Computed values

PET-MAD (a learned potential) gives Si hopping along Si⁰-Si²⁺-O at a rough Si(001)/SiO2 interface (entry 26: Si-Si 2.38 Å, Si-O-Si 142°) a formation energy with respect to the atom in crystalline silicon of 3.98 eV and an energy difference for the hop (final minus initial) of -1.63 eV.